Formula; Symmetry; System; Functional; Remark; Result
cubic Ba2MgTaO6; Fm-3m, #225; -; r²SCAN; -; heat of formation -3.02 eV atom⁻¹
tetragonal Sr5Cu2O8; I4/mmm, #139; (101) face; r2SCAN+U; may be polar; surface energy σ 1.16 J m-2
rhombohedral Ag3Zn5Al3; R3m, #160; -; r2SCAN, from the Fermi surface; -; average plasma frequency 5.77 eV
tetragonal LiAgHg2CdTe4; P-42m, #111; -; r2SCAN+rVV10; -; volume per atom 30.9 Å^3/atom